Simulation summary

## phi-AgIn2
DFT-r2SCAN results
lattice constant a: 6.853 angstrom
lattice parameter c: 5.735 angstrom
density ρ: 8.323 g/cm^3
avg. NN distance rNN: 2.930 angstrom
shortest center-to-vertex distance in the In coordination polyhedron: 2.962 angstrom
maximum distance from In to its first-shell neighbors: 3.007 angstrom
experiment: a = 6.883, c = 5.615 Å (CuAl2 type)

## orthorhombic Mn2Co3Al [Cmmm], +2.25% biaxial strain in the (100) plane
DFT-r2SCAN results
lattice constant a: 3.946 angstrom
lattice constant b: 12.26 angstrom
lattice parameter c: 2.919 angstrom
density ρ: 7.375 g/cm^3
avg. NN distance rNN: 2.454 angstrom
shortest center-to-vertex distance in the Al coordination polyhedron: 2.454 angstrom